gaseous SiCpF3⁻, doublet, anion of: (cyclopentadienyl)trifluorosilane | ωB97X-D3(BJ) (remark: the ion is at best metastable) | minimum F-Si-F angle: 96 degrees | θ_max(F–Si–F): 102 degrees